{"compound": "the gas-phase protolysis Ni(tmeda)Cl2 + H2O2 → Ni(tmeda)(OOH)Cl + HCl", "system": "tmeda: tetramethylethylenediamine", "method": "collision-limit rate theory on ωB97M-V//ωB97X-D3(BJ)", "remark": "this method missed its lab check on rates; no saddle was found, and the real rate may be far lower", "base-10 logarithm of an upper limit to the limiting high-pressure rate constant k_∞ in cm³ molecule⁻¹ s⁻¹ at 100 °C": -20.5, "base-10 logarithm of an upper limit to the limiting high-pressure rate constant k_∞ in cm³ molecule⁻¹ s⁻¹ at 200 °C": -18.3, "base-10 logarithm of an upper limit to the limiting high-pressure rate constant k_∞ in cm³ molecule⁻¹ s⁻¹ at 300 °C": -16.8, "base-10 logarithm of an upper limit to the limiting high-pressure rate constant k_∞ in cm³ molecule⁻¹ s⁻¹ at 400 °C": -15.8}
{"compound": "AlH₂Cl + BH₃ → AlH₃ + BH₂Cl (gas-phase ligand exchange)", "method": "collision-limit rate theory on ωB97M-V//ωB97X-D3(BJ)", "remark": "not checked against measurements; no saddle was found, and the real rate may be far lower; the pair may be trapped as a complex", "base-10 logarithm of an upper limit to the limiting high-pressure rate constant k_∞ in cm³ molecule⁻¹ s⁻¹ at 100 °C": -18.3, "base-10 logarithm of an upper limit to the limiting high-pressure rate constant k_∞ in cm³ molecule⁻¹ s⁻¹ at 200 °C": -16.3, "base-10 logarithm of an upper limit to the limiting high-pressure rate constant k_∞ in cm³ molecule⁻¹ s⁻¹ at 300 °C": -15.1, "base-10 logarithm of an upper limit to the limiting high-pressure rate constant k_∞ in cm³ molecule⁻¹ s⁻¹ at 400 °C": -14.2}
{"compound": "HfH₃(CH₃O) + BH₃ → HfH₄ + BH₂OCH₃ (gas-phase ligand exchange)", "method": "collision-limit rate theory on PW6B95-D3(BJ)//ωB97X-D3(BJ)", "remark": "not checked against measurements; no saddle was found, and the real rate may be far lower; the pair may be trapped as a complex", "base-10 logarithm of an upper limit to the limiting high-pressure rate constant k_∞ in cm³ molecule⁻¹ s⁻¹ at 100 °C": -19.0, "base-10 logarithm of an upper limit to the limiting high-pressure rate constant k_∞ in cm³ molecule⁻¹ s⁻¹ at 200 °C": -17.0, "base-10 logarithm of an upper limit to the limiting high-pressure rate constant k_∞ in cm³ molecule⁻¹ s⁻¹ at 300 °C": -15.7, "base-10 logarithm of an upper limit to the limiting high-pressure rate constant k_∞ in cm³ molecule⁻¹ s⁻¹ at 400 °C": -14.7}
{"compound": "TiH₃Cl + AlH₃ → TiH₄ + AlH₂Cl (gas-phase ligand exchange)", "method": "collision-limit rate theory on PBE0-D3(BJ)//ωB97X-D3(BJ)", "remark": "not checked against measurements; no saddle was found, and the real rate may be far lower; the pair may be trapped as a complex", "base-10 logarithm of an upper limit to the limiting high-pressure rate constant k_∞ in cm³ molecule⁻¹ s⁻¹ at 100 °C": -16.9, "base-10 logarithm of an upper limit to the limiting high-pressure rate constant k_∞ in cm³ molecule⁻¹ s⁻¹ at 200 °C": -15.3, "base-10 logarithm of an upper limit to the limiting high-pressure rate constant k_∞ in cm³ molecule⁻¹ s⁻¹ at 300 °C": -14.2, "base-10 logarithm of an upper limit to the limiting high-pressure rate constant k_∞ in cm³ molecule⁻¹ s⁻¹ at 400 °C": -13.5}
{"compound": "the gas-phase oxidative addition Rh(EtCp)(CO) + HI → RhH(EtCp)I(CO)", "method": "collision theory for hard spheres 5 Å across", "remark": "not checked against measurements; no saddle was found, and the real rate may be far lower; may be far slower at low pressure", "base-10 logarithm of an upper limit to the limiting high-pressure rate constant k_∞ in cm³ molecule⁻¹ s⁻¹ at 100 °C": -9.6, "base-10 logarithm of an upper limit to the limiting high-pressure rate constant k_∞ in cm³ molecule⁻¹ s⁻¹ at 200 °C": -9.6, "base-10 logarithm of an upper limit to the limiting high-pressure rate constant k_∞ in cm³ molecule⁻¹ s⁻¹ at 300 °C": -9.5, "base-10 logarithm of an upper limit to the limiting high-pressure rate constant k_∞ in cm³ molecule⁻¹ s⁻¹ at 400 °C": -9.5}
{"compound": "the gas-phase ligand exchange HfH2F2 + BH3 → HfH3F + BH2F", "method": "collision-limit rate theory on CCSD(T)//ωB97X-D3(BJ)", "remark": "not checked against measurements; no saddle was found, and the real rate may be far lower; the pair may be trapped as a complex", "base-10 logarithm of an upper limit to the limiting high-pressure rate constant k_∞ in cm³ molecule⁻¹ s⁻¹ at 100 °C": -22.7, "base-10 logarithm of an upper limit to the limiting high-pressure rate constant k_∞ in cm³ molecule⁻¹ s⁻¹ at 200 °C": -19.7, "base-10 logarithm of an upper limit to the limiting high-pressure rate constant k_∞ in cm³ molecule⁻¹ s⁻¹ at 300 °C": -17.8, "base-10 logarithm of an upper limit to the limiting high-pressure rate constant k_∞ in cm³ molecule⁻¹ s⁻¹ at 400 °C": -16.5}
{"compound": "TiH₃F + AlH₃ → TiH₄ + AlH₂F (gas-phase ligand exchange)", "method": "collision-limit rate theory on ωB97M-V//ωB97X-D3(BJ)", "remark": "not checked against measurements; no saddle was found, and the real rate may be far lower; the pair may be trapped as a complex", "base-10 logarithm of an upper limit to the limiting high-pressure rate constant k_∞ in cm³ molecule⁻¹ s⁻¹ at 100 °C": -17.1, "base-10 logarithm of an upper limit to the limiting high-pressure rate constant k_∞ in cm³ molecule⁻¹ s⁻¹ at 200 °C": -15.4, "base-10 logarithm of an upper limit to the limiting high-pressure rate constant k_∞ in cm³ molecule⁻¹ s⁻¹ at 300 °C": -14.3, "base-10 logarithm of an upper limit to the limiting high-pressure rate constant k_∞ in cm³ molecule⁻¹ s⁻¹ at 400 °C": -13.5}
{"compound": "the gas-phase ligand exchange SnHCl + BH3 → SnH2 + BH2Cl", "method": "collision-limit rate theory on PW6B95-D3(BJ)//ωB97X-D3(BJ)", "remark": "not checked against measurements; no saddle was found, and the real rate may be far lower; the pair may be trapped as a complex", "base-10 logarithm of an upper limit to the limiting high-pressure rate constant k_∞ in cm³ molecule⁻¹ s⁻¹ at 100 °C": -14.6, "base-10 logarithm of an upper limit to the limiting high-pressure rate constant k_∞ in cm³ molecule⁻¹ s⁻¹ at 200 °C": -13.5, "base-10 logarithm of an upper limit to the limiting high-pressure rate constant k_∞ in cm³ molecule⁻¹ s⁻¹ at 300 °C": -12.7, "base-10 logarithm of an upper limit to the limiting high-pressure rate constant k_∞ in cm³ molecule⁻¹ s⁻¹ at 400 °C": -12.1}
{"compound": "gas-phase proton-transfer reaction Hf(OH)₂F₂ + H₂O → Hf(OH)₃F + HF", "method": "collision-limit rate theory on PBE0-D3(BJ)//ωB97X-D3(BJ)", "remark": "the same calculation in ωB97M-V missed its lab check on rates; no saddle was found, and the real rate may be far lower", "base-10 logarithm of an upper limit to the limiting high-pressure rate constant k_∞ in cm³ molecule⁻¹ s⁻¹ at 100 °C": -16.3, "base-10 logarithm of an upper limit to the limiting high-pressure rate constant k_∞ in cm³ molecule⁻¹ s⁻¹ at 200 °C": -14.7, "base-10 logarithm of an upper limit to the limiting high-pressure rate constant k_∞ in cm³ molecule⁻¹ s⁻¹ at 300 °C": -13.7, "base-10 logarithm of an upper limit to the limiting high-pressure rate constant k_∞ in cm³ molecule⁻¹ s⁻¹ at 400 °C": -12.9}
{"compound": "gas-phase protolysis Mo((CH3)3CN)2(N(CH3)2)2 + HCOOH → Mo((CH3)3CN)2(N(CH3)2)(HCOO) + HN(CH3)2", "method": "collision theory for hard spheres 5 Å across", "remark": "not checked against measurements; no saddle was found, and the real rate may be far lower; a second search found a slower path, over a saddle", "base-10 logarithm of an upper limit to the limiting high-pressure rate constant k_∞ in cm³ molecule⁻¹ s⁻¹ at 100 °C": -9.5, "base-10 logarithm of an upper limit to the limiting high-pressure rate constant k_∞ in cm³ molecule⁻¹ s⁻¹ at 200 °C": -9.4, "base-10 logarithm of an upper limit to the limiting high-pressure rate constant k_∞ in cm³ molecule⁻¹ s⁻¹ at 300 °C": -9.4, "base-10 logarithm of an upper limit to the limiting high-pressure rate constant k_∞ in cm³ molecule⁻¹ s⁻¹ at 400 °C": -9.3}
{"compound": "Hf(CH₃O)₄ + AlCl₃ → Hf(CH₃O)₃Cl + Al(CH₃O)Cl₂ (gas-phase ligand exchange)", "method": "collision theory for hard spheres 5 Å across", "remark": "not checked against measurements; no saddle was found, and the real rate may be far lower; the pair may be trapped as a complex", "base-10 logarithm of an upper limit to the limiting high-pressure rate constant k_∞ in cm³ molecule⁻¹ s⁻¹ at 100 °C": -9.6, "base-10 logarithm of an upper limit to the limiting high-pressure rate constant k_∞ in cm³ molecule⁻¹ s⁻¹ at 200 °C": -9.6, "base-10 logarithm of an upper limit to the limiting high-pressure rate constant k_∞ in cm³ molecule⁻¹ s⁻¹ at 300 °C": -9.5, "base-10 logarithm of an upper limit to the limiting high-pressure rate constant k_∞ in cm³ molecule⁻¹ s⁻¹ at 400 °C": -9.5}
{"compound": "CuI + SiH₂Cl₂ → CuH + SiHCl₂I (gas-phase ligand exchange)", "method": "collision-limit rate theory on CCSD(T)//ωB97X-D3(BJ)", "remark": "not checked against measurements; no saddle was found, and the real rate may be far lower; a second search found a slower path, over a saddle", "base-10 logarithm of an upper limit to the limiting high-pressure rate constant k_∞ in cm³ molecule⁻¹ s⁻¹ at 100 °C": -21.9, "base-10 logarithm of an upper limit to the limiting high-pressure rate constant k_∞ in cm³ molecule⁻¹ s⁻¹ at 200 °C": -19.3, "base-10 logarithm of an upper limit to the limiting high-pressure rate constant k_∞ in cm³ molecule⁻¹ s⁻¹ at 300 °C": -17.5, "base-10 logarithm of an upper limit to the limiting high-pressure rate constant k_∞ in cm³ molecule⁻¹ s⁻¹ at 400 °C": -16.3}
{"compound": "Hf(CH₃O)₄ + GeH₄ → HfH(CH₃O)₃ + GeH₃OCH₃ (gas-phase ligand exchange)", "method": "collision-limit rate theory on CCSD(T)//ωB97X-D3(BJ)", "remark": "not checked against measurements; no saddle was found, and the real rate may be far lower", "base-10 logarithm of an upper limit to the limiting high-pressure rate constant k_∞ in cm³ molecule⁻¹ s⁻¹ at 100 °C": -27.9, "base-10 logarithm of an upper limit to the limiting high-pressure rate constant k_∞ in cm³ molecule⁻¹ s⁻¹ at 200 °C": -23.4, "base-10 logarithm of an upper limit to the limiting high-pressure rate constant k_∞ in cm³ molecule⁻¹ s⁻¹ at 300 °C": -20.5, "base-10 logarithm of an upper limit to the limiting high-pressure rate constant k_∞ in cm³ molecule⁻¹ s⁻¹ at 400 °C": -18.4}
{"compound": "MoH₂Cl₃ + BH₃ → MoH₃Cl₂ + BH₂Cl (gas-phase ligand exchange)", "method": "collision-limit rate theory on r²SCAN-D4//ωB97X-D3(BJ)", "remark": "not checked against measurements; no saddle was found, and the real rate may be far lower; the pair may lose H2 instead", "base-10 logarithm of an upper limit to the limiting high-pressure rate constant k_∞ in cm³ molecule⁻¹ s⁻¹ at 100 °C": -9.8, "base-10 logarithm of an upper limit to the limiting high-pressure rate constant k_∞ in cm³ molecule⁻¹ s⁻¹ at 200 °C": -9.7, "base-10 logarithm of an upper limit to the limiting high-pressure rate constant k_∞ in cm³ molecule⁻¹ s⁻¹ at 300 °C": -9.6, "base-10 logarithm of an upper limit to the limiting high-pressure rate constant k_∞ in cm³ molecule⁻¹ s⁻¹ at 400 °C": -9.5}
{"compound": "the gas-phase protolysis RhCl2I + HI → RhClI2 + HCl", "method": "collision-limit rate theory on r²SCAN-D4//ωB97X-D3(BJ)", "remark": "the same calculation in ωB97M-V missed its lab check on rates; no saddle was found, and the real rate may be far lower; a ground state's spin is unsure; needs a change of spin, so may be far slower", "upper bound on log10(k_∞/cm³ molecule⁻¹ s⁻¹) on the singlet surface at 100 °C": -9.6, "upper bound on log10(k_∞/cm³ molecule⁻¹ s⁻¹) on the singlet surface at 200 °C": -9.6, "upper bound on log10(k_∞/cm³ molecule⁻¹ s⁻¹) on the singlet surface at 300 °C": -9.6, "upper bound on log10(k_∞/cm³ molecule⁻¹ s⁻¹) on the singlet surface at 400 °C": -9.5}
{"compound": "gas-phase proton-transfer reaction YCl₃ + H₂O₂ → Y(OOH)Cl₂ + HCl", "method": "collision-limit rate theory on r²SCAN-D4//ωB97X-D3(BJ)", "remark": "the same calculation in ωB97M-V missed its lab check on rates; no saddle was found, and the real rate may be far lower", "base-10 logarithm of an upper limit to the limiting high-pressure rate constant k_∞ in cm³ molecule⁻¹ s⁻¹ at 100 °C": -9.8, "base-10 logarithm of an upper limit to the limiting high-pressure rate constant k_∞ in cm³ molecule⁻¹ s⁻¹ at 200 °C": -9.8, "base-10 logarithm of an upper limit to the limiting high-pressure rate constant k_∞ in cm³ molecule⁻¹ s⁻¹ at 300 °C": -9.8, "base-10 logarithm of an upper limit to the limiting high-pressure rate constant k_∞ in cm³ molecule⁻¹ s⁻¹ at 400 °C": -9.7}